Calculated properties

Al3PtTa2 in R-3m, #166, neutral nitrogen interstitial, 24-atom supercell, referenced to the pure elements by PET-MAD-S 1.6 (machine-learned potential) => ΔEf 0.29 eV
Al7Ni5Ca in Imm2, #44, neutral calcium antisite on the aluminum site (next to 6 Al and 4 Ni), 26-atom supercell, referenced to the pure elements by DFT (r2SCAN) => ΔEf 3.53 eV
EuBrI in Pnma, neutral Br vacancy, 24-atom cell, from the pure elements by hybrid DFT (HSE06) (remark: doubtful: it includes the strain energy of another functional's geometry) => ΔEf 3.62 eV
Al2Ga5PAs6 in I-4m2, #119, neutral phosphorus antisite on the arsenic site (site 2 of 3), 28-atom supercell, referenced to the pure elements by hybrid DFT (HSE06) (remark: doubtful: it includes the strain energy of another functional's geometry) => ΔEf -0.09 eV
In4Co2La3 in P3, #143, neutral indium antisite on the cobalt site (9-fold site), 27-atom supercell, referenced to the pure elements by DFT (r2SCAN) => ΔEf -0.41 eV
Pt2SnTiSe8 in P3m1, #156, neutral titanium antisite on the platinum site (site 1 of 2), 36-atom supercell, referenced to the pure elements by BEEF-vdW (remark: doubtful: it includes the strain energy of another functional's geometry) => ΔEf -1.61 eV
CuNiCo2 in P3m1, #156, neutral cobalt vacancy (next to 9 Co and 3 Ni), 36-atom supercell, referenced to the pure elements by DFT (r2SCAN) => ΔEf 1.82 eV
ordered In0.75Ga0.125Al0.125N in P3m1, #156, neutral helium interstitial, 32-atom supercell, referenced to the pure elements by r2SCAN+rVV10 (remark: doubtful: it includes the strain energy of another functional's geometry) => ΔEf 1.10 eV
ordered Ba0.5Sr0.5ZnSn in P-3m1, #164, neutral tin vacancy, 24-atom supercell, referenced to the pure elements by PET-OMAD-S (machine-learned potential) => ΔEf 2.25 eV
CdLi4P2 in R-3m, #166, neutral lithium antisite on the cadmium site, 28-atom supercell, referenced to the pure elements by DFT-PBEsol => ΔEf 0.23 eV
Sc5Se4 in I4/m, #87, neutral scandium vacancy (4-fold site), Sc-rich case, periodic cell with 27 atoms by hybrid DFT (HSE06) (remark: doubtful: it includes the strain energy of another functional's geometry) => ΔEf 0.60 eV
Pd6BaGe4 in P-6m2, #187, neutral germanium vacancy (9-fold site), 33-atom supercell, referenced to the pure elements by PET-OMat-S (machine-learned potential) => ΔEf 1.97 eV